{"compound": "aqueous cleavage of the Sn-O bond of Sn(CH3)2(OH)-OSn(OH)2CH3 (a cluster model of a tin-oxo resist) by acid hydrolysis with H3O⁺", "system": "3 further explicit waters, etchant at 1 mol/L, hydrolysis", "method": "ωB97M-V/SMD//B3LYP-D4", "remark": "this method missed its lab check; no saddle was found, so a constrained structure stands in for it; includes the metal's uptake of water; the metal may hold too few waters; forms with a further bridge, which can be much lower, were left out", "ΔG‡ (Sn–O cleavage, 25 °C, vs. separated reactants) [kJ/mol]": 0.3}